First-principles data

1. Hf diffusion along the coincidence interface of Ir(111) with Ti-terminated TiN(111), matched at 16:13 surface cells, rotated by 13.9°, TiN strained by 0.8% and 0.8%: GGA-PBEsol (remark: the same calculation in r2SCAN missed its lab check; an idealized interface; metastable, as the host can rebuild around the defect) vacancy-mediated migration barrier of substitutional Hf on Ir sites along [-101], as an Hf–vacancy pair 2.78 eV, vacancy-mediated migration barrier of substitutional Hf on Ir sites along [1-21], as an Hf–vacancy pair 2.78 eV